With r2SCAN, we obtain for I on C's site in 4H-SiC (space group P63mc) (4H polytype, hexagonal (h) C site, charge +3) an I displacement from the ideal lattice site of 0.03 Å.